[r2SCANh] Rb4Hf4Ge3O16 [P-4] (remark: without LO-TO splitting): maximum zone-center phonon frequency (no LO-TO splitting) = 869 1/cm
[r2SCANh] monoclinic F12Li3OS2Ta3 [Cc, #9] (remark: without LO-TO splitting): maximum zone-center phonon frequency (no LO-TO splitting) = 951 1/cm